DFT results

Cr2 Ho1 O5 (P2_1/c), double counting: following, kelvin: 600 / PBEsol+DMFT at 600 K, paramagnetic (remark: 4f levels left out; 4f moments left out) / DMFT band gap in the paramagnetic phase 0.7 eV / DMFT long-time local moment along one axis in the paramagnetic state, maximum over sites 2.80 Bohr magnetons / largest single-axis instantaneous local moment from dynamical mean-field theory 3.02 Bohr magnetons
Mn2 S4 V1 (Pnma) / r2SCAN+rVV10 (remark: the magnetic order is undecided) / magnetic moment per atom 0.86 Bohr magnetons per atom
C2 O6 Sb2 (C2/m) / r2SCAN+U+rVV10 / magnetic moment per atom 0.00 Bohr magnetons per atom
Al2 Ca1 S6 Ta1 (P2/m) / r2SCAN+rVV10 / atomic volume 20.9 Å³ per atom